Task: estimate the r2SCAN meta-GGA result for interstitial Si in Zn4SeS3 (space group P-43m) (an ordered alloy).
Answer: closest silicon–sulfur distance, charge state +2 2.27 Å, closest silicon–sulfur distance, charge state +1 2.01 Å, closest silicon–sulfur distance, charge state 0 2.05 Å, closest silicon–sulfur distance, charge state -1 2.13 Å and closest silicon–sulfur distance, charge state -2 2.17 Å